Calculated properties

K2NaSbS3 (Cc) was studied in GGA-PBE, where its calculated least direct gap equals 2.59 eV. rhombohedral PbCO3 (R-3c) was studied in PBE0, where its calculated least direct gap equals 5.73 eV, its density equals 5.91 g/cm³ and its energy above competing phases equals 16 meV/atom. In the lab, PbCO3 (Pnma) shows a band gap of 4.4 eV. In the lab, PbCO3 (cerussite, Pnma) shows a density of 6.6 g/cm³ (average for mineral). triclinic TiZr2I6 (P-1) was studied in r2SCAN+rVV10, where its calculated least direct gap equals 0.66 eV. Within HSE, monoclinic PdCl2 (P2_1/c) is found to have a calculated least direct gap of 1.96 eV. Within HSE, tetragonal BiCaK (P4/nmm) is found to have a calculated least direct gap of 1.64 eV. Within HSE, orthorhombic YSbO3 (Pnma) is found to have a calculated least direct gap of 3.85 eV. Within r2SCAN+U, Ba4CaMn2MoO12 (R3m) is found to have a calculated least direct gap of 2.37 eV. Within HSE, monoclinic BiBO3 (P2_1/c) is found to have a calculated least direct gap of 4.48 eV. tetragonal Ti2NaSbO6 (P4mm) was studied in r2SCAN+U, where its calculated least direct gap equals 3.38 eV. orthorhombic CdLi2SiO4 (Pmn2_1) was studied in HSE, where its calculated least direct gap equals 4.90 eV. tetragonal CuBa2KO3 (P4/mmm) was studied in GGA-PBE, where its calculated least direct gap equals 2.15 eV. Within HSE, MgBe2N2 (P-3m1) is found to have a calculated least direct gap of 6.55 eV. Within r²SCAN, trigonal Be2FeH6 (P-31m) is found to have a calculated least direct gap of 0.69 eV. Within r²SCAN, rock-salt PbTe (Fm-3m) is found to have a calculated least direct gap of 1.09 eV. Experimentally, PbTe (Fm-3m) has a smallest direct gap of 0.32 eV (rocksalt, 300 K). Within r²SCAN, monoclinic Pd2CdF6 (P2_1/c) is found to have a calculated least direct gap of 1.98 eV. Ac2ZrO4I2 (I4/mmm) was studied in HSE, where its calculated least direct gap equals 3.96 eV. cubic InTl2NaF6 (Fm-3m) was studied in PBE0, where its calculated least direct gap equals 6.30 eV, its density equals 6.53 g/cm³ and its energy above competing phases equals -20 meV/atom. monoclinic MoCsBr3 (C2/c) was studied in r2SCAN+U+rVV10, where its calculated least direct gap equals 2.35 eV. scheelite-type WPbO4 was studied in HSE, where its calculated least direct gap equals 4.71 eV, its density equals 8.25 g/cm³ and its energy above competing phases equals -53 meV/atom. Experiment gives WPbO4 (I41/a) a band gap of 3.9 eV (scheelite) and a density of 8.23 g/cm³ (tetragonal). Within HSE, cubic BeLiAs (F-43m) is found to have a calculated least direct gap of 3.43 eV and a calculated band gap with spin-orbit coupling of 1.42 eV. Within HSE06+D3, rhombohedral CdLiCl3 (R-3m) is found to have a calculated least direct gap of 4.69 eV, a density of 3.08 g/cm³ and an energy above competing phases of 164 meV/atom. orthorhombic YbSb2O4Cl (Pnc2) was studied in r²SCAN, where its calculated least direct gap equals 0.06 eV. Ba2TiReO6 (Fm-3m) was studied in HSE, where its calculated least direct gap equals 1.82 eV and its density equals 7.82 g/cm³. monoclinic TlSbO2 (C2/c) was studied in r2SCAN+rVV10, where its calculated least direct gap equals 2.36 eV.